DFT results

AlB₂ (P6/mmm), uniaxial strain ∥ [0001]: -0.5% / HISS / N(E) within ~0.2 eV of EF: 0.101 states/eV per atom / strain-induced change in total energy: 0.377 meV per atom / uniaxial tensile stress (negative in compression): -2.603 GPa
W2MoSi (Ama2), on the lattice of V2MoSi / HSEsol / N(E) within ~0.2 eV of EF: 0.268 states/eV per atom
Si₃C (Pmn2₁), under biaxial strain of -0.5% in the (100) plane / AM05 / N(E) within ~0.2 eV of EF: 0.119 states/eV per atom / strain-induced change in total energy: 0.608 meV per atom / average in-plane stress (tensile positive): -1.432 GPa
Pd₃Se₂ (R32), under 5 GPa / PBEsol / N(E) within ~0.2 eV of EF: 0.335 states/eV per atom
ZrTiNi₂Ge₄ (P4mm), under 10 GPa / HSE06 / N(E) within ~0.2 eV of EF: 0.426 states/eV per atom
Sc₂CS (R3̄m), lattice fixed to that of Sc₂NS / r2SCAN / N(E) within ~0.2 eV of EF: 0.047 states/eV per atom
Ta2Ti3Mn (R-3m) / r²SCAN+rVV10 / N(E) within ~0.2 eV of EF: 0.822 states/eV per atom
V₂Mn (I4/mmm) / LDA / N(E) within ~0.2 eV of EF: 0.469 states/eV per atom / mean magnitude of the group velocity on the Fermi surface: 5.475 10⁵ m/s